Rh2Be2Zn [I4/mmm], (110) surface; the study of adsorption in HSE06 (starting from r2SCAN's structures); adsorption energy of H by HSE06: -0.43 eV; adsorption energy of CO by HSE06: -1.759 eV; adsorption energy of H less that of CO by HSE06: 1.33 eV
Mg2TeO5 [Cmcm]; the study of doping limits (r2SCAN, against HSE06's band edges); p-type doping limit above the valence-band top: 1.47 eV; n-type doping limit below the conduction-band bottom: 0.29 eV
Hf<sub>5</sub>K<sub>4</sub>O<sub>12</sub> [P-3m1, #164]; G0W0@r2SCAN; theoretical excess of the least direct gap over the band gap by G0W0, before the exciton: 0.00 eV
PtRb<sub>2</sub>As<sub>2</sub> [Cmcm, #63]; r2SCAN+rVV10; density: 5.73 g/cm³; energy above competing phases: -10 meV/atom; cohesive energy: 3.38 eV/atom
LiPbI3 [P21/m]; r2SCAN+rVV10; volume: 39 Å³ per atom
holmium nickel arsenide (Ho2NiAs2) [P63/mmc, no. 194]; RPBE (remark: −2.34 eV and −2.54 eV on other faces); adsorption energy of O by RPBE: -1.56 eV
Y3ZnC3 [P4/mmm], (110) surface; r2SCAN+D4; surface energy: 1.2 J/m²
MgZn4O5 [P3m1]; r2SCAN+rVV10, averaged at 300 K; mean hole mass: 2.17 mₑ
Rh<sub>14</sub>Ni(001) surface [P4<sub>2</sub>/mnm, #136]; r²SCAN; surface energy: 2.0 J/m²
Al<sub>2</sub>La<sub>4</sub>O [I4/mmm, #139]; r²SCAN; bulk modulus: 54 GPa
GaPt<sub>4</sub>Fe<sub>3</sub>(112) surface [P4/mmm, #123]; r²SCAN; surface energy: 1.6 J/m²
Ag8MnSn3Te4S8 [Fmm2]; r2SCAN+rVV10; density: 5.43 g/cm³; energy above competing phases: 112 meV/atom; cohesive energy: 3.31 eV/atom; states at Fermi level: 0.13 per eV per atom
TiPb<sub>9</sub>O<sub>11</sub> [P4, #75]; evGW0; theoretical band gap: 2.8 eV
HgZn3Te4 [Pmn21]; G0W0@r2SCAN; theoretical excess of the least direct gap over the band gap by G0W0, before the exciton: 0.00 eV
Ba<sub>5</sub>B<sub>3</sub>O<sub>9</sub>Cl [C222<sub>1</sub>, #20]; r²SCAN; net magnetic moment: 0.0 μB per atom
Pd<sub>2</sub>Mg<sub>4</sub>Sr [P4<sub>2</sub>/mnm, #136]; r²SCAN; volume: 22 Å³ per atom
AgLaF<sub>4</sub> [P4/mmm, #123]; TASK; theoretical band gap: 5.0 eV
ZrCu<sub>2</sub>Se<sub>3</sub> [C2/m, #12]; DD-r2SCANH with spin-orbit coupling; excess of the least direct gap over the band gap by DD-r2SCANH: 0.24 eV
TiGeTe<sub>4</sub> [P2/m, #10]; r2SCAN+D4; density: 6.10 g/cm³; energy above competing phases: 82 meV/atom; states at Fermi level: 0.50 per eV per atom
K2Hg2NiBr8 [C2/m]; HSE; theoretical band gap: 2.9 eV
In<sub>12</sub>AgCa<sub>4</sub> [Im-3m, #229]; r²SCAN; bulk modulus: 45 GPa
MoSn<sub>8</sub>Al<sub>15</sub>O<sub>32</sub> [P1, #1]; r²SCAN; density: 4.06 g/cm³; energy above competing phases: 136 meV/atom; cohesive energy: 5.72 eV/atom
sulvanite NbCu<sub>3</sub>Te<sub>4</sub> [P-43m, #215]; r2SCAN+rVV10; density: 6.40 g/cm³; energy above competing phases: -77 meV/atom; cohesive energy: 3.98 eV/atom
BaBS<sub>3</sub> [P1, #1]; HSE; theoretical least direct gap: 2.65 eV; theoretical band gap with spin-orbit coupling: 2.62 eV